Computed values

B1 InN(001), d_slab = 7.0 Å | r2SCAN meta-GGA (remark: doubtful) | work function: 4.31 eV